First-principles data

B2GP-PLYP-D3(BJ)//ωB97X-D3(BJ) run on the gas-phase ion-pair formation e⁻ + Cr(CO)4(NH3) → Cr(CO)3(NH3)⁻ + CO⁺ + e⁻ (remark: not checked against measurements; the double hybrid and the other functionals disagree; spin-contaminated) finished: thermochemical threshold E_th(0 K) = 16.32 eV
HSE06 on r2SCAN geometries run on a-InGaO (In:Ga = 1:5), O atom (bonded to 1 In and 2 Ga at 1.84 to 2.07 Å), defect-free quenched configuration #4 (remark: such values missed their lab check; a learned potential made the glass) finished: ¹⁷O quadrupolar coupling constant C_Q = 4.78 MHz
r²SCAN run on In-site-doped InAs (F-43m) with 5.6×10²⁰ Ca atoms per cm³ (3.12% of that sublattice), neutral dopants in a periodic supercell, lattice constants fixed at the undoped r2SCAN+rVV10 values, without SOC (remark: not checked against measurements) finished: energy shift of the top of the valence band on doping, with the cores of the host atoms lined up = 0.016 eV, fraction of spectral weight preserved at the valence band edge = 97 %, projection of the VBM state onto Ca = 1.7 %, CBM shift upon doping, with host-core alignment = 0.122 eV, spectral weight retained by the conduction band edge = 92 %, Ca character of the CBM = 0.2 %
RPBE on r2SCAN geometries run on MoSi2 in I4/mmm, hafnium diffusing by the vacancy mechanism, Mo-site substitutional–vacancy pair, vacancy also on the Mo site (remark: not checked against measurements; an upper bound; activation energies built on it missed their lab check) finished: migration barrier within the (001) plane = 5.67 eV, upper limit on the migration energy for diffusion in all three dimensions = 8.24 eV, highest saddle-point energy for solute jumps, relative to the most stable solute–vacancy pair = 3.87 eV
r2SCAN+rVV10 run on a-HfSiO4, reaction Si-O + NH3 → Si-NH2 + H-O of one molecule with one Si-O bond, single reactive Si–O bond (1.59 Å, chosen for low TS energy), attacked Si coordinated to 4 O, leaving O coordinated to 1 Si and 1 Hf, making 117° with the bond, in the post-reaction structure (remark: a learned potential made the glass; other bonds change too; the attacked bond doesn't fully break) finished: separation between the Si under attack and the departing O = 1.72 Å, d(Si–N) between the attacked atom and the N from the molecule = 1.93 Å, distance between the attacking molecule's nitrogen and the transferring hydrogen = 2.47 Å, distance of the transferred hydrogen atom from the leaving oxygen atom = 0.98 Å
r²SCAN run on F-43m InP with [Ca_In] = 1.2×10²¹ cm⁻³ (6.25% of In sites), periodically repeated neutral dopants, r2SCAN+rVV10 lattice constants of the pristine host, site symmetry -43m (remark: not checked against measurements) finished: mean bond distance between the calcium atom and its first neighbours = 2.722 Å, shift of Ca away from its nominal lattice site = 0.00 Å, mean undoped-host bond length at the substitution site = 2.549 Å
PBEsol ΔSCF on r2SCAN+rVV10 geometries run on bare RuAl (110) substrate, C atom (bonded to O and Co, and to 2 Ru and Al of the surface; one of 2 alike) of intact adsorbed dicobalt hexacarbonyl tert-butylacetylene, adsorbate coverage of 1.00 per nm² (remark: not checked against measurements; partly dissociated, with a bond stretched by over 18%; at best metastable, as a reacted form is lower) finished: core-level C 1s binding-energy shift (relative to C bonded to O and Co in gaseous CCTBA, a mean over 6 such atoms, after adding the adsorbate-free surface's work function) = -2.89 eV
ωB97X-D3(BJ) run on gaseous Cr(CO)5(NH3), name: amminepentacarbonylchromium finished: shortest distance from the central chromium atom to a ligand carbon atom = 1.852 Å, maximum centre-to-ligand Cr–C distance = 1.904 Å, interatomic distance d(Cr-N) = 2.215 Å, narrowest C–Cr–C angle = 89 deg, maximum C-Cr-C angle = 179 deg, C-Cr-N bond angle (min.) = 90 deg
RPBE on rescaled r2SCAN geometries run on TiN in Fm-3m, cleavage through a sheet of interstitial H in the (100) plane, 2.79 H per nm² or 1 per 4 primitive cells of the plane, neutral cell, cut between atomic planes 2.12 Å apart, with Ti and N outermost on both sides (remark: not checked against measurements) finished: E_seg per H atom (bulk → relaxed cleavage surface, negative values weaken cohesion) = -2.02 eV, relaxed (W_sep − W_sep,pure)/W_sep,pure = -43.3 %, relaxed W_sep (total for the two surfaces) = 1.158 J m⁻²
r²SCAN run on near-interface H interstitial in Si2N2O/Si(001), 1.0 Å into Si, measured from interface 1, 1 Si bonds (q = +1), 1 Si bonds (q = -1) (remark: one site in one model; one charge is only metastable; includes a wider rearrangement of the stack; its depth differs with its charge; the same calculation in HSE06 missed its lab check) finished: trap energy E_T − E_V for the +1/-1 transition, referenced to the Si valence band = 1.72 eV
rev-vdW-DF2 run on a bilayer of HfSSe (S-Hf-Se from the bottom) on SnS2 in AbC CbA stacking, sites lettered from the bottom, anions in capitals, strained to a common lattice (remark: not checked against measurements; sensitive to the choice of valence shells) finished: energy measured from that of the AbC AcB stacking sequence = 62.51 meV per unit cell, van der Waals gap (distance between facing atomic planes) = 3.569 Å
HSE run on Si₂=S• centre in place of the Si₂=N• dangling bond near the interface of Si3N4 on the polar faces of GaN, GaN(000-1)/a-Si3N4, N face, interface 2, distance 2.5 Å into a-Si3N4 (remark: one site in one model; one charge is only metastable; this method missed its lab check) finished: (0/-1) charge transition level above the VBM of GaN = 4.31 eV, (0/-2) charge transition level above the VBM of GaN = 4.26 eV
LAK ΔSCF on r2SCAN geometries run on monoclinic HfO2(001) between TiN(111) electrodes, added O atom (bonded to 1 Hf at 1.97 Å and 3 Ti at 2.01 to 2.09 Å; 0.9 Å outside the electrode's outer plane) at interstitial O (0.9 Å outside the electrode's outer plane) in a stack (remark: atoms' shifts narrowly missed their lab check; one small model of the interface; the oxide's binding energies are probably too high) finished: O 1s BE (vs. E_F, calibrated to one measured line) = 531.19 eV
r²SCAN run on amorphous Ga-Zn oxide (Ga:Zn = 1:2), Zn atom (bonded to 4 O; 3.95 Å from the defect) at an O vacancy with one H 2.8 Å away (charge -1; as H on metal; the missing O was bonded to 3 Ga; the metals nearest to the vacant site are Ga at 1.5 Å, Ga at 1.6 Å, Ga at 2.5 Å, Zn at 3.3 Å and Zn at 3.7 Å) (remark: not checked against measurements; a learned potential made the glass; metals trap two of the electrons, and in HSE06 such forms are almost never as stable as charge +1; without the cell's charged background, about 0.2 eV higher per unit of positive charge; with the core hole its sign may differ) finished: ΔE_B(Zn 1s, initial state) with respect to the pristine-film Zn average = 0.38 eV, initial-state Zn 1s core-level shift (CLS) from the same atom's binding energy in the pristine structure = -0.16 eV
RPBE on rescaled r2SCAN geometries run on RuTi in Pm-3m, fluorine interstitial defect, lowest-energy site, F coordinated by 2 Ru and 4 Ti, relative to gas-phase F2 (remark: not checked against measurements) finished: E_sol (no ZPE) = 1.15 eV, ZPE-corrected solution energy (ZPE from r2SCAN) = 1.18 eV
r2SCAN+rVV10 run on diffusive transport of cobalt in the bulk of copper (remark: the same calculation in r2SCAN missed its lab check) finished: E_m of the substitutional Co–Cu vacancy pair = 0.86 eV
r2SCAN+rVV10 run on antipolar orthorhombic (Pbca) ZrO2 with La on 6.25% of the cation sites and Cl on 3.12% of the anion sites, stress-free, one quasi-random Zr30La2O62Cl2 cell finished: ECN of La = 7.1, average first-shell bond length of La = 2.414 Å, ECN of Zr = 6.6, average first-shell bond length of Zr = 2.155 Å, ECN of O = 3.4, average first-shell bond length of O = 2.158 Å
rev-vdW-DF2 run on solid Cr(C14H16)(CO)3 (C14H16 has SMILES C=C(C)CC1=C(C)Cc2ccccc21), molecular crystal, space group P21/c, 4 formula units per primitive cell (remark: this method missed its lab check on differences between like compounds; this functional's sublimation energies depend on the pseudopotentials) finished: static sublimation energy without vibrational contributions = 131.4 kJ mol⁻¹, ΔH_sub(298 K) estimated as ΔE_static − 2RT = 126.4 kJ mol⁻¹, rigid-molecule static sublimation energy (in-crystal molecular geometry) = 138.5 kJ mol⁻¹, negative of the monomer deformation energy in the crystal (−E_def) = -7.1 kJ mol⁻¹
PBEsol on r2SCAN geometries run on ZrC in Fm-3m, iridium impurity atoms dissolved, chemical potentials bounded by the elemental phases or spontaneous vacancy formation, competing compounds not considered (remark: the same calculation in r2SCAN missed its lab check; this route is in doubt) finished: equilibrium E_a for Zr-vacancy-assisted diffusion from the ground-state site, Zr-rich = 10.49 eV, Q (V_Zr mechanism, equilibrium, C-rich, from the most stable site) = 9.53 eV
PBEsol on HSE06 geometries run on monoclinic ZrO2 in P21/c, La on Zr's site next to Sc on Zr's site, charge -1, spin 1/2, about C1 symmetry, nucleus: Sc with 7 O at 2.03 to 2.66 Å, part of the defect, 2.04 Å from the atom with the most spin (remark: transition-metal guests' couplings missed their lab check; this charge is never the stable one) finished: isotropic ⁴⁵Sc hyperfine coupling constant A_iso = -7.05 MHz, anisotropic hyperfine constant b of ⁴⁵Sc (A∥ = a + 2b) = 0.96 MHz
rev-vdW-DF2 run on dissociation of adsorbed CH3CH2I into CH2CH2I* and H* on Ir(111) bearing 1.9 hexafluoroacetylacetonate per nm², 1.61 nm² cell, hfac: hexafluoroacetylacetonate (remark: not checked against measurements) finished: reaction energy with each species adsorbed separately = 0.01 eV
r²SCAN run on InP, ruthenium incorporated on the indium sublattice, μ_tot(q = 0) = 1 μB, μ_tot(q = -1) = 2 μB (remark: one charge would lose its carrier to a band; such barriers missed their lab check, and real ones can be far lower) finished: classical barrier for electron capture at charge state 0 (configuration-coordinate diagram) = 0.09 eV, nonradiative electron capture barrier in the Marcus approximation, charge state 0 before capture = 0.09 eV, Marcus hole-capture barrier, q = -1 = 1.42 eV
r²SCAN run on N occupying a lattice site of Si with additional H near the interface between a film of HfO2 and its Si(001) substrate, 2.1 Å beneath the top (001) surface of Si in contact with HfO2, interface 1 (remark: one site in one model; includes a wider rearrangement of the stack; not checked against measurements) finished: binding energy E_B (reference: H interstitial 7.9 Å into the Si, E_F = (E_C + E_V)/2 in Si, positive means bound) = 2.21 eV, H binding energy referenced to an interstitial site 7.9 Å inside the Si (Fermi energy at the CBM of Si, positive if favorable) = 1.97 eV
r2SCAN+rVV10 run on α-quartz SiO2(0001) slab with 9.7 F per nm², in which 4.2 O per nm² had each been exchanged for 2 F, surface unit cell of 1.44 nm² finished: valence-band maximum (VBM) of the upper half-slab on the absolute vacuum scale = -9.64 eV, local LUMO energy in the slab's upper half (vacuum level as zero) = -2.06 eV